Computed values

At the revPBE0 level, P substituting for Sb (site 2 of 4) in CdAl4Sb4S (Cm) (1 in 12) shows a calculated largest energy gap near the Fermi level of 2.170 eV and a calculated energy gap between occupied and unoccupied states of 2.170 eV.
According to HSE06 hybrid DFT, orthorhombic SnGe2Si4 (Imm2) has a calculated largest energy gap near the Fermi level of 0.591 eV and a calculated energy gap between occupied and unoccupied states of 0.591 eV.
At the HISS level, antimony-site lead in rhombohedral RbLi2SbBr6 (R-3) (1-in-4 replacement) shows a calculated largest energy gap near the Fermi level of 3.177 eV, a net μ_spin per cell of 1 Bohr magnetons and a largest local spin magnetic moment μ_spin of 0.202 Bohr magnetons.
According to MS2, monoclinic Hf4S3Se5 (Pm) has a calculated largest energy gap near the Fermi level of 0.697 eV and a calculated energy gap between occupied and unoccupied states of 0.697 eV.
At the SOGGA11 level, trigonal Mo4S7Te (P3m1) shows a calculated largest energy gap near the Fermi level of 0.310 eV and a calculated energy gap between occupied and unoccupied states of 0.310 eV.
Experimentally, undoped ZrO2 (tetragonal, P42/nmc) has a band gap of 5.8 eV. At the DD-r²SCANH level, Ag substituting for Zr in ZrO2 (P42/nmc) (12.5% Ag) shows a calculated largest energy gap near the Fermi level of 3.493 eV, a calculated energy gap between occupied and unoccupied states of 1.782 eV, a net μ_spin per cell of 1 Bohr magnetons and a largest local spin magnetic moment μ_spin of 0.266 Bohr magnetons.
According to HISS, hexagonal KCuTe (P-6m2) has a calculated largest energy gap near the Fermi level of 1.926 eV and a calculated energy gap between occupied and unoccupied states of 1.926 eV.
According to DD-r²SCANH, trigonal MgGa2SnO6 (P-3m1) has a calculated largest energy gap near the Fermi level of 2.933 eV and a calculated energy gap between occupied and unoccupied states of 2.933 eV.